Computed values

Sc4AsP2 [I-42d] by r²SCAN => net magnetic moment μ 0.00 μ_B/atom
Y3Pd3Tl2Bi [Amm2, orthorhombic] by r²SCAN => theoretical electronic band gap 0.00 eV
NaMnF3 [Pnma, orthorhombic], double counting: following, kelvin: 600 by PBEsol+DMFT at 600 K => percentage of magnetic-ion-derived states at the poorer edge of the DMFT gap Eg, reported as 0 if Eg is zero or set by a wide band 0.0 %, site-averaged persistent magnetic moment μ_Mn in DMFT 4.9 Bohr magnetons
CdSiTe3 [C2/m, monoclinic] by r2SCAN+rVV10 => formation energy per atom -0.20 eV per atom